compound & space group & case & method & electron effective mass [electron masses] \\
\hline
C18H12P4 & P-1, #2 & at a pressure of 1 GPa & HLE17 & 1.14 \\